compound & symmetry & theory & plasma frequency ω$_p$ [eV] & root-mean-square Fermi velocity [×10⁵ m/s] & ρ·λ [×10⁻¹⁶ Ω m²] & ω$_p$,min [eV] & maximum plasma frequency [eV] & ρλ along the most favorable axis [×10⁻¹⁶ Ω m²] \\
\hline
ZrBeGe & P6$_3$/mmc, hexagonal & r²SCAN & 2.42 & 5.33 & 48.4 & 2.41 & 2.42 & 47.0 \\